Calculated properties

amorphous SiO2 surface with an OH density of 4.1 nm⁻², tetrakis(tert-butoxo)hafnium adsorbed on a full inhibitor layer of butylphosphonic acid (bound by BuPO3H2 + OH* → PC4H10O3* + H2O; 3.4 per nm²), 1.45 nm² periodic slab model by transition-state theory on rev-vdW-DF2//r2SCAN+rVV10 (remark: not checked against measurements; crowded by its periodic images; one patch of a glass that a learned potential made; the slab has a lower form; with estimated vibrations) => log10 of the rate constant of molecular desorption in s⁻¹ (150 °C) 11.3